According to rVV10, trigonal Ga5Al3TeSe7 (space group P3m1) (-1.5% biaxial strain parallel to (0001)) has a V/N of 25.9 Å³/atom.

At the r²SCAN level, orthorhombic Ag2HgSiSe4 (space group Pmn21) (remark: without LO-TO splitting) shows a highest phonon wavenumber at q = 0 (without LO–TO splitting) of 417 cm⁻¹.

At the PET-OMAD-S (machine-learned potential) level, monoclinic La2In3Sn (space group Cm) shows an E_f of -0.57 eV/atom.

At the r²SCAN level, L10 MnRh (space group P4/mmm) shows a total magnetic moment per atom of 2.09 Bohr magnetons per atom.

According to PBEsol, hexagonal LaIr2Al3 (space group P6/mmm) (remark: without LO-TO splitting) has a highest phonon wavenumber at q = 0 (without LO–TO splitting) of 439 cm⁻¹.

At the HSE06 level, rhombohedral Ga4Al3PAs6 (space group R3m) (under uniaxial strain of -3% in the [0001] direction) shows a theoretical energy gap of 1.59 eV.

According to r²SCAN, monoclinic Ba2SrNiO4 (space group C2/c) (remark: doubtful) has an electron effective mass of 2.97 m0.

At the HSE06 level, KLiO (space group Cmce) (+0.75% shear strain between [100] and [010]) shows a theoretical minimum direct energy gap of 4.125 eV.